Calculated properties

With diffusion Monte Carlo, we obtain for BeSO₄ in I4̄ (on the r2SCAN structure) a cohesive energy of 4.89 eV per atom.
As measured, TiO2 (P42/mnm) has a cohesive energy of 6.63 eV per atom (rutile). Calculations on rutile TiO₂ in P4₂/mnm with r2SCAN+rVV10 yield a cohesive energy of 6.91 eV per atom.
Calculations on α-CuN₃ with r2SCAN+rVV10 yield a cohesive energy of 4.07 eV per atom.
In the lab, SnSe2 (P-3m1) shows a cohesive energy of 3.03 eV per atom (heats of formation). Calculations on 1T-SnSe₂ in P3̄m1 with r2SCAN yield a cohesive energy of 3.19 eV per atom.
With r2SCAN, we obtain for K₃CdB₅O₁₀ in P2₁/c a cohesive energy of 5.69 eV per atom.
Calculations on ZrI3 in Pmmn with r2SCAN+rVV10 yield a cohesive energy of 3.70 eV per atom.
In the lab, CuBr (F-43m) shows a cohesive energy of 2.9 eV per atom. With r2SCAN+rVV10, we obtain for γ-CuBr a cohesive energy of 3.11 eV per atom.
Calculations on Cr₃B₄ in Immm (on the r2SCAN structure) with RPA yield a cohesive energy of 5.16 eV per atom.
In the lab, V2O5 (Pmmn) shows a cohesive energy of 3802 kJ/mol (orthorhombic, atomization energy at 0 K). With r2SCAN, we obtain for orthorhombic V₂O₅ in Pmmn a cohesive energy of 5.81 eV per atom.
In the lab, CrF2 (P21/c) shows a cohesive energy of 4.75 eV per atom (heats of formation). Calculations on CrF₂ in P2₁/c with r2SCAN yield a cohesive energy of 4.43 eV per atom.
Calculations on KSb5S8 in Pc with r2SCAN+rVV10 yield a cohesive energy of 3.31 eV per atom.
Calculations on auricupride (Cu₃Au) with r2SCAN yield a cohesive energy of 3.82 eV per atom.
With RPA, we obtain for CoGa3 in P42/mnm (on the r2SCAN structure) a cohesive energy of 3.35 eV per atom.
With r2SCAN+rVV10, we obtain for LiCu3TiS4 in P-43m a cohesive energy of 4.43 eV per atom.
Calculations on AgBiP₂S₆ in P1̄ with r2SCAN+rVV10 yield a cohesive energy of 3.48 eV per atom.
Calculations on GdRu2 in P63/mmc with r2SCAN yield a cohesive energy of 5.79 eV per atom.
With r2SCAN+rVV10, we obtain for alpha-Bi₂O₂(SeO₃) a cohesive energy of 4.01 eV per atom.
As measured, IrO2 (P42/mnm) has a cohesive energy of 4.6736 eV per atom (tetragonal, 0 K). Calculations on rutile IrO₂ with r2SCAN+rVV10 yield a cohesive energy of 5.42 eV per atom.
Calculations on CsSnI3 in Pnma with r2SCAN (remark: it relaxed far from the starting structure) yield a cohesive energy of 2.60 eV per atom.
With r2SCAN+rVV10, we obtain for Re₂Al in I4/mmm a cohesive energy of 6.87 eV per atom.
With r2SCAN, we obtain for triclinic CuWO₄ in P1̄ a cohesive energy of 5.65 eV per atom.
With r2SCAN, we obtain for Co2FeGa in Fm-3m a cohesive energy of 4.48 eV per atom.
Calculations on Zn₂Mo₃O₈ in P6₃mc with r2SCAN yield a cohesive energy of 5.25 eV per atom.
Calculations on vacancy-ordered double perovskite Cs₂SnI₆ with r2SCAN yield a cohesive energy of 2.43 eV per atom.